Computed values

Compound  Functional  Remark  Result
KDyS2 (10-14) [R-3m] on top of cesium peroxide (011) [Immm]  r²SCAN+rVV10  -  ideal work of separation (W_sep) 0.217 J/m2; shortest interatomic distance across the interface 3.51 Å; interface dipole Δ 0.699 eV
silver (111) [Fm-3m] on top of lithium oxide (111) [Fm-3m]  r²SCAN+rVV10  this method failed a lab check: work of separation  ideal work of separation (W_sep) 0.542 J/m2
Cmc21 HfGeTe4(010) on F-43m GaN(110)  r²SCAN+rVV10  -  ideal work of separation (W_sep) 0.348 J/m2; shortest interatomic distance across the interface 2.14 Å; interface dipole Δ -0.244 eV
ruthenium diselenide (100) [Pa-3] on top of strontium titanate (100) [Pm-3m]  r²SCAN+rVV10  -  ideal work of separation (W_sep) 0.621 J/m2; shortest interatomic distance across the interface 2.21 Å; interface dipole Δ 0.352 eV
cobalt sulfarsenide (120) [Pca21] on top of copper indium diselenide (101) [I-42d]  r²SCAN+rVV10  -  ideal work of separation (W_sep) 0.859 J/m2; shortest interatomic distance across the interface 2.37 Å; interface dipole Δ -0.0748 eV
titanium monosilicide (001) [Pnma] on top of copper(II) sulfide (0001) [P63/mmc]  r²SCAN+rVV10  -  ideal work of separation (W_sep) 2.48 J/m2; shortest interatomic distance across the interface 2.25 Å; ΔΦ (TiSi relative to CuS) -1.63 eV
TiRu (110) [Pm-3m] on top of zinc telluride (110) [F-43m]  r²SCAN+rVV10  this method failed a lab check: work of separation  ideal work of separation (W_sep) 1.98 J/m2
Cc Cu2GeS3(010) on Immm LiC(101), fit 2  r²SCAN+rVV10  -  ideal work of separation (W_sep) 0.564 J/m2; shortest interatomic distance across the interface 1.95 Å; interface dipole Δ 1.35 eV
palladium (111) [Fm-3m] on top of Ba2PCl (0001) [R-3m]  r²SCAN+rVV10  this method failed a lab check: work of separation  ideal work of separation (W_sep) 0.846 J/m2
Fd-3m Si(100) on P42/nmc ZrO2(001), fit 2  r²SCAN+rVV10  -  ideal work of separation (W_sep) 1.22 J/m2; shortest interatomic distance across the interface 1.70 Å; interface dipole Δ 0.530 eV
dysprosium oxytelluride (103) [I4/mmm] on top of barium titanate (010) [Amm2]  r²SCAN+rVV10  -  ideal work of separation (W_sep) 1.44 J/m2; shortest interatomic distance across the interface 2.07 Å; interface dipole Δ 0.340 eV
dirhodium phosphide (111) [Fm-3m] on top of iron (111) [Im-3m]  r²SCAN+rVV10  -  ideal work of separation (W_sep) 4.88 J/m2; shortest interatomic distance across the interface 2.55 Å; ΔΦ (Rh2P relative to Fe) 0.943 eV
P63/m Ba4Ta2O9(0001) on P63mc AlN(0001)A  r²SCAN+rVV10  -  ideal work of separation (W_sep) 1.77 J/m2; shortest interatomic distance across the interface 1.87 Å; interface dipole Δ -3.28 eV
erbium (10-11) [P63/mmc] on top of beryllium selenide (110) [F-43m]  r²SCAN+rVV10  this method failed a lab check: work of separation  ideal work of separation (W_sep) 1.49 J/m2
lanthanum copper oxyselenide (102) [P4/nmm] on top of praseodymium oxychloride (001) [P4/nmm]  r²SCAN+rVV10  -  ideal work of separation (W_sep) 0.678 J/m2; shortest interatomic distance across the interface 2.85 Å; interface dipole Δ -0.686 eV
platinum (100) [Fm-3m] on top of calcium cyanamide (01-12) [R-3m]  r²SCAN+rVV10  this method failed a lab check: work of separation  ideal work of separation (W_sep) 1.32 J/m2
I4/mmm SrO2(001) on P42/mnm SnO2(100)  r²SCAN+rVV10  -  ideal work of separation (W_sep) 0.367 J/m2; shortest interatomic distance across the interface 2.53 Å; interface dipole Δ -1.03 eV
P21/c MoO2(10-1) on F-43m ZnTe(110)  r²SCAN+rVV10  this method failed a lab check: work of separation  ideal work of separation (W_sep) 0.496 J/m2
Ba3As14 (010) [P21/c] on top of indium phosphide (110) [F-43m]  r²SCAN+rVV10  -  ideal work of separation (W_sep) 0.607 J/m2; shortest interatomic distance across the interface 2.74 Å; interface dipole Δ -0.450 eV
Ta3AlC2 (0001) [P63/mmc] on top of Ta2AlC (0001) [P63/mmc], lattice match 2  r²SCAN+rVV10  -  ideal work of separation (W_sep) 5.73 J/m2; shortest interatomic distance across the interface 2.72 Å; ΔΦ (Ta3AlC2 relative to Ta2AlC) -0.0622 eV
P42/n Nb3Si(100) on Fm-3m Cu(110), fit 3  r²SCAN+rVV10  -  ideal work of separation (W_sep) 3.56 J/m2; shortest interatomic distance across the interface 2.27 Å; ΔΦ (Nb3Si relative to Cu) -0.649 eV
P4/nmm LaOF(101) on F-43m InP(111)A, fit 3  r²SCAN+rVV10  -  ideal work of separation (W_sep) 1.11 J/m2; shortest interatomic distance across the interface 2.20 Å; interface dipole Δ -1.03 eV
indium niobate (11-1) [P2/c] on top of calcium bromide (100) [Pnnm]  r²SCAN+rVV10  -  ideal work of separation (W_sep) 0.474 J/m2; shortest interatomic distance across the interface 2.31 Å; interface dipole Δ -1.10 eV
I41/amd YSi2(101) on I4/mmm Pa(101)  r²SCAN+rVV10  -  ideal work of separation (W_sep) 3.41 J/m2; shortest interatomic distance across the interface 2.87 Å; ΔΦ (YSi2 relative to Pa) 1.17 eV